DFT results

| Compound | Symmetry | System | Method | Ionization energy [eV] |
|---|---|---|---|---|
| monoclinic Cl<sub>4</sub>Zr | P2/c, No. 13 | (110) slab, terminated by Cl over Cl, from the bulk band edges | r²SCAN+rVV10 | 8.3 |